Computed values

With r²SCAN on HSE06 geometries, we obtain for the (Cd_{Ga} + Cd_{Ga}) complex in GaN (charge -1, spin 1/2, about Cs symmetry, nucleus: Cd with 4 N at 2.15 to 2.19 Å, part of the defect, 2.19 Å from the atom with the most spin, the higher in isotropic coupling's size of 2 such) (remark: the isotropic part lacks core polarization) an isotropic ¹¹¹Cd hyperfine coupling a of 226 MHz and an axial ¹¹¹Cd hyperfine coupling b (A∥ = a + 2b) of -26.5 MHz.